Computed values

| formula | space group | theory | E_form [eV/atom] | experimental value |
|---|---|---|---|---|
| Ca2CdIrO6 | R-3 | r²SCAN | -1.9 | - |
| RaMgCl4 | I41/a | r2SCAN+rVV10 | -2.6 | - |
| Li₄Al₃F₁₃ (lithium aluminum fluoride) | P4̄3m, cubic | GGA-PBE | -3.2 | - |
| CsSmO2 | P63/mmc | r²SCAN | -2.8 | - |
| Ba₂SrSb₂ (barium strontium antimonide) | Pnma, orthorhombic | r²SCAN | -1.3 | - |
| Cu₃Mn₄ZrO₁₂ (copper manganese zirconium oxide) | Im3̄, cubic | r²SCAN | -1.9 | - |
| SrMnH₈ (strontium manganese hydride) | P4₂/nmc, tetragonal | GGA-PBE | -0.1 | - |
| ZnBr₂ (zinc bromide) | P3₁21, trigonal | r2SCAN+rVV10 | -1.0 | ZnBr2 (I41/acd): formation enthalpy = -328.7 kJ/mol, or -1.136 eV/atom (298 K) |
| SnTaSe₂ (tin tantalum selenide) | P6₃/mmc, hexagonal | r2SCAN+rVV10 | -0.7 | - |
| ThCo₂B₂ (thorium cobalt boride) | Fddd, orthorhombic | r²SCAN | -0.4 | - |
| CaMg₃SiN₄ | I4₁/a, tetragonal | r²SCAN | -1.2 | - |
| NaBaSb (sodium barium antimonide) | F4̄3m, cubic | r²SCAN | -1.0 | - |
| intermetallic MgRh₃ | I4/mmm, tetragonal | r²SCAN | -0.2 | - |
| intermetallic Ir₃PbBi₂ | P6/mmm, hexagonal | r²SCAN | 0.4 | - |
| FeMoCl6 | R3 | r2SCAN+U+rVV10 | -1.2 | - |
| Hf2Fe3Zn | P63/mmc | r²SCAN | -0.2 | - |
| AgIO₃ | C2, monoclinic | GGA-PBEsol | -0.3 | AgIO3 (Pca21): formation enthalpy = -41.8 kcal/mol |
| intermetallic Cs₂MgSn | Cmcm, orthorhombic | HSE | -0.2 | - |
| VF₂ (vanadium fluoride) | Pbca, orthorhombic | r2SCAN+U+rVV10 | -3.0 | - |
| MoCl₃ (molybdenum chloride) | C2/m, monoclinic | GGA-PBE | -0.9 | MoCl3 (α, C2/m): formation enthalpy = -403.3 kJ/mol (298.15 K) |
| CsYMo2O8 | P-3m1 | r²SCAN | -2.6 | - |
| CrF₃ (chromium fluoride) | R3̄c, rhombohedral | r2SCAN+U | -3.0 | formation enthalpy = -265.2 kcal/mol (298 K) |
| Gd6CoTe2 | P-62m | r²SCAN | -0.7 | - |
| KCaH3 | Pnma | GGA-PBE | -0.4 | - |
| Na₅LiO₃ (sodium lithium oxide) | P1̄, triclinic | GGA-PBE | -1.3 | - |
| RbCuHfS₃ (rubidium copper hafnium sulfide) | Cmcm, orthorhombic | r2SCAN+rVV10 | -1.5 | - |
| HfZr2O5Te | Pmmn | r²SCAN | -3.3 | - |
| Lu2Cu2Se3S | P21 | r²SCAN | -1.4 | - |
| Sc₃FeC₄ (scandium iron carbide) | Immm, orthorhombic | GGA-PBE | -0.4 | - |
| ScV₂GeB₄ | P3m1, trigonal | r²SCAN | -0.7 | - |
| RbCu₂TaTe₄ (rubidium copper tantalum telluride) | P2, monoclinic | HSE | -0.6 | - |
| BaZnRuO₅ (barium zinc ruthenium oxide) | P1̄, triclinic | r²SCAN | -1.7 | - |